Computed values

* monoclinic hafnium(IV) oxide, complex formed by a hydrogen interstitial defect and a nitrogen interstitial defect (Hᵢ–Nᵢ), M_tot = 1 μ_B at q = -1, M_tot = 0 μ_B at q = -2, metastable state at q = -2: DD-r²SCAN (remark: one charge is never the lowest (negative U); the same atoms are lower as another defect; the host also self-traps holes; such values missed their lab check) full width at half maximum of the emission band at 0 K for hole capture at charge -2 0.55 eV
* the gas-phase reaction SiH(NMe2)3 → Si(NMe2)2 + HNMe2: ωB97M-V//PBE0-D3(BJ) (remark: not checked against measurements) one-step activation enthalpy at 298 K 298.9 kJ mol⁻¹, single-step Gibbs free energy barrier at 298 K and 1 bar 297 kJ mol⁻¹, single-step Gibbs free energy barrier at 500 K and 1 bar 296 kJ mol⁻¹, single-step Gibbs free energy barrier at 700 K and 1 bar 294 kJ mol⁻¹
* cubic yttrium sesquioxide, hydrogen interstitial defect (Hᵢ), charge +1, atom: Y with 6 O at 2.17 to 2.68 Å, 3.7 Å from the defect: r²SCAN ΔSCF (remark: such values missed their lab check, which had only other elements) Y 3d core-level shift relative to the same site in the perfect crystal 0.54 eV, Y 3d core-level shift with respect to the site-averaged pristine bulk value 0.51 eV, initial-state component of the yttrium 3d XPS chemical shift, referenced to the same crystallographic site in the defect-free host 0.54 eV, screening contribution to the Y 3d binding-energy shift with respect to the corresponding site in the pristine crystal 0.00 eV
* Si (elemental silicon) (space group Fd3̄m), twin lamella three spacings thick on (111), both interfaces combined, period 57 Å: TASK on r²SCAN geometries (remark: not checked against measurements; a shift away from the gap comes only from the repetition) calculated band gap reduction 0.007 eV, valence band maximum relative to that of the perfect crystal 0.043 eV, conduction band offset relative to the perfect crystal (positive upward) 0.036 eV
* gaseous SnCl(OH)2⁺, singlet, cation of: chlorodihydroxotin: ωB97X-D3(BJ) tin–chlorine distance 2.214 Å, center–ligand internuclear distance R(Sn–O) 1.882 Å, narrowest Cl–Sn–O angle 119 deg, largest ∠Cl–Sn–O 125 deg, oxygen–tin–oxygen angle 116 deg
* intergranular diffusion of carbon along the Σ3(111)[11̄0] symmetrical tilt boundary of bcc niobium: DFT (r2SCAN) (remark: this method missed its lab check; a lower structure of the clean boundary exists) energy barrier for interstitial carbon migration parallel to [11̄0] 1.34 eV, energy barrier for interstitial carbon migration parallel to [112̄] 1.39 eV
* F⁻-induced Si–Si bond scission in the silicon model cluster Si(OH)F₂–SiH₃ in water, 3 additional explicit water molecules, 1 M etchant, associative mechanism: r²SCAN-D4/SMD//B3LYP-D4 (remark: this method missed its lab check; in ωB97M-V/SMD it lies below a neighboring minimum, so is no barrier from that side) G(TS1) − G(separated reactants) for Si–F formation at 25 °C 8.3 kJ mol⁻¹
* amorphous Al₂O₃ surface bearing 7.2 OH groups per nm², reaction MoCl5 → MoCl4* + Cl* at a full inhibitor layer of benzotriazole (bound by benzotriazole + OH* → C6H4N3* + H2O; 3.6 per nm²), 1.11 nm² periodic slab, gas held at 10 Pa: transition-state theory on rev-vdW-DF2//r²SCAN+rVV10 (remark: not checked against measurements; a structure isn't fully relaxed; from a constrained structure, not a true saddle; one patch of a glass that a learned potential made; the slab has a lower form; the top may be a constrained point on the way into the layer; with estimated vibrations) base-10 logarithm of the unimolecular rate constant from the adsorbed state in s⁻¹ at 400 °C -16.9
* N occupying the oxygen site in underdense a-InGaZnO₄ (ρ = 4.75 g cm⁻³), oxygen site, original nearest neighbors: Ga 1.80 Å, Zn 1.91 Å, Zn 2.10 Å: DD-PBE0 (remark: a learned potential made the glass; not checked against measurements, and a related check on crystals missed; a single hole may be bound too weakly; one site in one model) E_CBM - E(0/+1) 2.09 eV, E_CBM - E(−1/0) 1.08 eV, E(0/+1) - E_VBM 2.16 eV, E(−1/0) - E_VBM 3.18 eV
* Cl interstitial in amorphous In-Ga-Zn-O (In:Ga:Zn = 10:1:1), mean over sites, Fermi level at the conduction band minimum, against ½Cl₂: HSE06 (relaxed in HSE06) (remark: a learned potential made the glass; not checked against measurements) E_form, charge state -1 -0.53 eV
* wurtzite zinc monoxide, complex formed by magnesium on the zinc site and tin on the zinc site (Mg(Zn)–Sn(Zn)), charge +2, atom: O with 1 Sn at 1.98 Å, 1 Mg at 2.03 Å and 2 Zn at 2.08 to 2.09 Å, 2.0 Å from the defect: HSE06 ΔSCF on r²SCAN geometries (remark: such values missed their lab check) ΔEB(O 1s) relative to the perfect crystal 1.98 eV
* zirconium interstitial in amorphous Ti₃₇Al₂₇C₃₆, initially placed in the largest voids and relaxed, averaged over sites: PBEsol on r²SCAN geometries (remark: the same calculation in r2SCAN missed its lab check; a learned potential made the glass; the glass settled further at some sites; single hops understate the barrier to diffusion) Em of the easiest single hop 1.43 eV, saddle-point solution energy of the lowest-barrier hop vs. bulk Zr 0.50 eV
* amorphous Si3N4 with 4.3 NH2 and 4.3 NH per nm², reaction [C5H7O2]* + Ru(tmm)(CO)3 → [C5H7O2]Ru(tmm)(CO)2* + CO (Ru(tmm)(CO)3 = tricarbonyl(trimethylenemethane)ruthenium) at a full inhibitor layer of acetylacetone (enol) (bound by Hacac + NH2* → C5H7O2* + NH3; 3.4 per nm²), 1.16 nm² cell: rev-vdW-DF2//r²SCAN+rVV10 (remark: not checked against measurements; from a constrained structure, not a true saddle; its edge-sharing tetrahedra may be unusually reactive; one patch of a glass that a learned potential made; the slab has a lower form) TS energy relative to separated reactants 1.43 eV, ETS − EIS, with the adsorbed state as initial state (IS) 1.85 eV
* an isolated pair of neutral Nb and Bi atoms, lowest electronic state found: scalar-relativistic r²SCAN energy difference ΔE between the second-lowest and lowest electronic configurations found at a separation of 0.5 Å 0.47 eV, energy difference ΔE between the second-lowest and lowest electronic configurations found at a separation of 1.2 Å 0.49 eV, energy difference ΔE between the second-lowest and lowest electronic configurations found at a separation of 1.3 Å 0.09 eV, energy difference ΔE between the second-lowest and lowest electronic configurations found at a separation of 1.4 Å 0.25 eV, energy difference ΔE between the second-lowest and lowest electronic configurations found at a separation of 1.5 Å 0.15 eV, energy difference ΔE between the second-lowest and lowest electronic configurations found at a separation of 1.8 Å 0.83 eV
* antipolar orthorhombic (Pbca) ZrO2 with Ce on 12.5% of the cation sites, with the dopants filling adjacent cation planes in turn, normal to the polar phase's a axis, Zr₂₈Ce₄O₆₄ supercell, cell shape and volume relaxed to zero stress: DFT (r2SCAN) smallest of the three pseudocubic lattice parameters 5.099 Å, median of the three pseudocubic lattice parameters 5.143 Å, longest cell edge in the pseudocubic setting 5.311 Å
* first intermediate along the reaction coordinate for breaking the Si-N bond of Si(NH₂)₃-NHSiH₃ (a cluster representing silicon nitride) with HF₂⁻ in aqueous medium, 3 further explicit waters, etchant at 1 mol/L, associative path; at this point: adduct: ωB97M-V/SMD//B3LYP-D4 Si(central)–N(leaving) Wiberg index 0.74, IAO partial charge of the central Si 1.76 e, intrinsic atomic orbital (IAO) charge of the departing nitrogen -1.18 e, Si–F Wiberg index for the newly created bond 0.46